{"formula": "amorphous Al2O3 with 7.2×10¹⁴ OH/cm²", "case": "reaction O-H* + MoO2Cl2 → O-MoO2Cl* + HCl at a full inhibitor layer of 1-octanethiol (bound by OctSH + OH* → C8H17S* + H2O; 4.5 per nm²), less one molecule per cell,, A = 1.11 nm² per cell", "xc": "optB88-vdW//r²SCAN+rVV10", "remark": "not checked against measurements; one patch of a glass that a learned potential made; the slab has a lower form", "transition-state level, with the zero of energy at the separated reactants [eV]": -0.11, "surface reaction barrier starting from the adsorbed state [eV]": 0.70, "overall energy change of reaction from isolated reactants to isolated products [eV]": 0.19}
{"formula": "clean Ru(0001)", "case": "reaction Hf(NMe2)4 → Hf(NMe2)3* + NMe2* (Hf(NMe2)4 = tetrakis(dimethylamido)hafnium), at a gas pressure of 10 Pa, in a 1.01 nm² simulation cell", "xc": "transition-state theory on rev-vdW-DF2//r²SCAN+rVV10", "remark": "this method missed its lab check on sticking probabilities; crowded by its periodic images; with estimated vibrations", "base-10 logarithm of the unimolecular rate constant from the adsorbed state in s⁻¹ at 250 °C": 7.1}
{"formula": "reaction AlH2(N(CH3)2)* → AlH2* + N(CH3)2* on Al-terminated γ-TiAl(110)", "xc": "RPBE//rev-vdW-DF2", "remark": "this method puts whole depositions too far uphill", "ΔEr (each adsorbed species calculated separately) [eV]": 0.38}
{"formula": "aqueous equilibrium [TiO(H2O)5]²⁺ + Cl⁻ + H⁺ ⇌ [TiCl(OH)(H2O)4]²⁺ + H2O", "xc": "ωB97M-V/SMD//B3LYP-D4 with no outer waters and a literature proton hydration energy", "remark": "not checked against measurements, and ωB97M-V/SMD's mean absolute error on binding constants is 8.1 log units", "log K at 25 °C": -3.7, "standard reaction Gibbs energy at 25 °C [kJ/mol]": 21.0}
{"formula": "polar o-phase (Pca21) ZrO2 (101) film with 6 layers of metal ions and vacuum on both sides", "case": "polar axis: c, cell area: 37 Å², adsorbed H2O: 3 per face, H⁺ moved from positive to negative face: 1", "xc": "r²SCAN+rVV10", "remark": "not checked against measurements", "mean bond length of oxygen with 3 cation neighbours on the positively polarised face [Å]": 2.10, "mean QTAIM charge of O with 3 nearest-neighbour cations at the polarisation's positive face [e]": -1.33, "avg. OH–cation bond length (OH bound to 1 cation, positive polar face) [Å]": 2.01, "mean q_Bader of OH bound to 1 cation (P+ surface) [e]": -0.67, "avg. OH–cation bond length (CN 2, positive polar face) [Å]": 2.21, "mean Bader charge on OH bonded to 2 cations at the positive polar face [e]": -0.70}
{"formula": "pair of neutral Li and Ne atoms in vacuum", "case": "lowest electronic state found, relative to the separated-atom limit", "xc": "scalar-relativistic r²SCAN", "remark": "not checked against measurements", "V(r = 0.6 Å) [eV]": 71.49, "V(r = 0.7 Å) [eV]": 44.00, "V(r = 0.8 Å) [eV]": 26.52, "V(r = 0.9 Å) [eV]": 15.89, "V(r = 1 Å) [eV]": 9.519, "V(r = 1.1 Å) [eV]": 5.714}
{"formula": "isolated Mo adatom on Co(0001) whose top layer contains Ta at a fraction of 1/4", "xc": "r²SCAN+rVV10", "remark": "not checked against measurements; the added element's arrangement is assumed", "adatom migration barrier for hopping in the most favourable direction [eV]": 0.944, "adatom–surface atom exchange barrier, Eex [eV]": 1.408}
{"formula": "atomic Zn on Mo(110)", "xc": "optB88-vdW//rev-vdW-DF2", "remark": "the same calculation in rev-vdW-DF2 missed its lab check on binding energies", "adsorption Gibbs free energy ΔG_ads(T, p) at T = 200 °C and p = 10 Pa, harmonic approximation [eV]": -0.50, "adsorption Gibbs free energy ΔG_ads(T, p) at T = 300 °C and p = 10 Pa, harmonic approximation [eV]": -0.30, "adsorption Gibbs free energy ΔG_ads(T, p) at T = 400 °C and p = 10 Pa, harmonic approximation [eV]": -0.11}